Formula; Symmetry; Functional; Bulk modulus [GPa]
Zn2RhSc3; #65; DFT-r2SCAN; 99
CdCu2SiTe2S2; #5; r2SCAN+rVV10; 69
Rh5W; #189; DFT-r2SCAN; 302
GaIr2CaSi; #107; DFT-r2SCAN; 133
ordered PbSe0.5S0.5; #166; r2SCAN+rVV10; 57
W3InMn2Se8; #8; DFT-r2SCAN; 80
Pd20Y3P6; #225; DFT-r2SCAN; 165
C54 TiGe2; #70; DFT-r2SCAN; 122